With HSE06 on r2SCAN+rVV10 geometries, we obtain for titanium-doped Hf0.75Zr0.25O2 in the polar Pca2_1 phase, Ti on 3.12% of cation sites (fully relaxed, one Hf23Zr8TiO64 SQS, lowest unconstrained polarization switching pathway found for 32 f.u.) a calculated band gap Eg (at the transition state) of 4.75 eV.

Calculations on wurtzite Zn0.67Mg0.33O with Ga on 8.33% of the cation sites and compensating vacancies on 4.17% of the cation sites (stress-free, one quasi-random Zn26Mg16Ga4O48 cell) with DFT (r2SCAN) (remark: the same calculation in HSE06 missed its lab check) yield a calculated band gap Eg (counting any defect levels) of 1.55 eV.

Calculations on polar orthorhombic (Pca21) ZrO2 with Mg on 6.25% of the cation sites and Mo on 6.25% of the cation sites (stress-free, one quasi-random Zr28Mg2Mo2O64 cell) with HSE06 on r2SCAN+rVV10 geometries (remark: not checked against measurements) yield a calculated band gap Eg (counting any defect levels) of 3.24 eV.

With HSE06 on r2SCAN+rVV10 geometries, we obtain for ZrO2:Ga (Pca2₁, 6.25% cation-site substitution, 1.56% of O sites vacant for charge balance) ((001) film under +2% biaxial strain, one quasirandom Zr30Ga2O63 supercell, lowest of the unconstrained polarization-reversal paths found, 32 f.u. reversed) a calculated band gap Eg (at the transition state) of 5.15 eV.

Calculations on tetragonal (P42/nmc) Hf0.75Zr0.25O2 with Gd on 6.25% of the cation sites and compensating vacancies on 1.56% of the O sites (stress-free, one quasi-random Hf23Zr7Gd2O63 cell) with hybrid DFT (HSE06) (remark: not checked against measurements; 4f levels left out) yield a calculated band gap Eg (counting any defect levels) of 5.79 eV.

With DFT (r2SCAN), we obtain for layered hexagonal AlN alloyed with Mg and Hf (16.7% and 16.7% of the cation sublattice, respectively), flat layers imposed (in-plane cell vectors of the wurtzite phase's (0001) plane scaled by -3% biaxial strain, one special quasi-random Al32Mg8Hf8N48 cell) (remark: the same calculation in HSE06 missed its lab check) a calculated band gap Eg (counting any defect levels) of 1.62 eV.

Calculations on layered hexagonal (held flat) ZnO with Ca on 25% of the cation sites (clamped to the wurtzite phase's (0001) plane at +2% biaxial strain, one quasi-random Zn36Ca12O48 cell) with HSE06 on r2SCAN+rVV10 geometries (remark: this method missed its lab check) yield a calculated band gap Eg (counting any defect levels) of 3.36 eV.

With HSE06 on r2SCAN+rVV10 geometries, we obtain for polar orthorhombic (Pca21) Hf0.5Zr0.5O2 with Pr on 6.25% of the cation sites and compensating vacancies on 1.56% of the O sites (stress-free, one quasi-random Hf15Zr15Pr2O63 cell, uniform polarization reversal with oxygen crossing the cation planes, through Pbcm) (remark: 4f levels left out) a calculated band gap Eg (at the transition state) of 4.97 eV.

With HSE06 on r2SCAN+rVV10 geometries, we obtain for Nd-doped m-HfO2 (P21/c), 6.25 cat% Nd, with 1.56% compensating O vacancies (epitaxially strained to the (001) plane of the polar phase at -2% biaxial strain, in its own lowest-energy orientation, single Hf30Nd2O63 SQS) (remark: not checked against measurements; 4f levels left out) a calculated band gap Eg (counting any defect levels) of 5.12 eV.

Calculations on magnesium and molybdenum co-doped o-HfO2 (Pbcn), dopant contents 3.12% Mg and 3.12% Mo of cation sites (zero external stress, random alloy modelled by one Hf30MgMoO64 SQS) with HSE06 on r2SCAN+rVV10 geometries (remark: not checked against measurements) yield a calculated band gap Eg (counting any defect levels) of 3.51 eV.

With DFT (PBEsol), we obtain for antipolar orthorhombic (Pbca) Hf0.5Zr0.5O2 doped with 3.12 cat.% Sr, charge-compensated by oxygen vacancies on 1.56% of the O sites (epitaxially strained to the (111) plane of the polar phase at -1% biaxial strain, in its own lowest-energy orientation, single Zr16Hf15SrO63 SQS) (remark: not checked against measurements) a calculated band gap Eg (counting any defect levels) of 3.94 eV.

With HSE06 on r2SCAN+rVV10 geometries, we obtain for cerium-doped ZrO2 in the polar Pca2_1 phase, Ce on 12.5% of cation sites (epitaxially strained to the (111) plane of the polar phase at 0% biaxial strain, in its own lowest-energy orientation, single Zr28Ce4O64 SQS) (remark: not checked against measurements) a calculated band gap Eg (counting any defect levels) of 3.86 eV.

Calculations on the Ruddlesden-Popper phase Ba4Hf3O10 ((001) film, 0% epitaxial strain, I4/mmm structure) with DD-PBE0 on r2SCAN+rVV10 geometries (remark: not checked against measurements) yield a calculated band gap Eg of 5.64 eV.

With r2SCAN+rVV10, we obtain for a parallel-stacked MgBr2 (top)/GaSe (bottom) bilayer in the AbbA BcA configuration (registry given bottom first, anions in caps, strained to a shared lattice constant a) (remark: not checked against measurements) a calculated band gap Eg of 2.36 eV.

Calculations on zinc blende AlN with Ca on 25% of the cation sites and Sn on 25% of the cation sites (stress-free, one quasi-random Al24Ca12Sn12N48 cell) with HSE06 on r2SCAN+rVV10 geometries (remark: this method missed its lab check) yield a calculated band gap Eg (counting any defect levels) of 1.53 eV.

With HSE06 on r2SCAN+rVV10 geometries, we obtain for monoclinic (P21/c) HfO2 with Al on 6.25% of the cation sites and H on 3.12% of the anion sites (stress-free, one quasi-random Hf30Al2O62H2 cell) (remark: not checked against measurements) a calculated band gap Eg (counting any defect levels) of 5.44 eV.

With DD-PBE0 on r2SCAN+rVV10 geometries, we obtain for perovskite BaTiO3 with 1 Mg for Ti and 1 O vacancy in 8 formula units (lowest arrangement found, stress-free, space group Cm) (remark: not checked against measurements) a calculated band gap Eg of 3.53 eV.

Calculations on zinc blende ZnO with Na on 4.17% of the cation sites and compensating vacancies on 2.08% of the O sites (stress-free, one quasi-random Zn46Na2O47 cell) with r2SCAN+rVV10 (remark: the same calculation in HSE06 missed its lab check) yield a calculated band gap Eg (counting any defect levels) of 1.04 eV.

Calculations on cubic zinc-blende GaN with 8.33% of the cations substituted by Li and 16.7% by Hf (zero external stress, random alloy modelled by one Ga36Hf8Li4N48 SQS) with HSE06 on r2SCAN+rVV10 geometries (remark: this method missed its lab check) yield a calculated band gap Eg (counting any defect levels) of 1.71 eV.

Calculations on rock salt AlN with Li on 4.17% of the cation sites and Ta on 4.17% of the cation sites (stress-free, one quasi-random Al44Li2Ta2N48 cell) with DFT (LDA) (remark: the same calculation in HSE06 missed its lab check) yield a calculated band gap Eg (counting any defect levels) of 1.75 eV.

With HSE06 on r2SCAN+rVV10 geometries, we obtain for Hf0.5Zr0.5O2:(Ta,N) in the polar Pca2₁ phase, 12.5% cation-site Ta and 6.25% anion-site N (zero external stress, random alloy modelled by one Hf14Zr14Ta4O60N4 SQS) (remark: not checked against measurements) a calculated band gap Eg (counting any defect levels) of 4.44 eV.

With DFT (LDA), we obtain for tetragonal P42/nmc Hf0.25Zr0.75O2 with Ga substituting 12.5% of the cation sites and charge-compensating vacancies on 3.12% of the O sites (zero external stress, random alloy modelled by one Zr21Hf7Ga4O62 SQS) (remark: not checked against measurements; the tetragonal cell is distorted, and is tetragonal only on average) a calculated band gap Eg (counting any defect levels) of 3.70 eV.

With DD-PBE0 on r2SCAN+rVV10 geometries, we obtain for boron-doped anatase TiO2 (12 f.u. cell, 3 Ti → B, 1 additional B inserted interstitially) (lowest-energy config. found, stress σ = 0, s.g. P1) (remark: not checked against measurements) a calculated band gap Eg of 4.39 eV.

Calculations on m-phase Hf0.5Zr0.5O2 (P21/c) containing aluminum at 6.25% and phosphorus at 6.25% of all cations (zero external stress, random alloy modelled by one Hf14Zr14Al2P2O64 SQS) with hybrid DFT (HSE06) (remark: not checked against measurements; a more distorted form of the stress-free monoclinic phase is lower) yield a calculated band gap Eg (counting any defect levels) of 5.45 eV.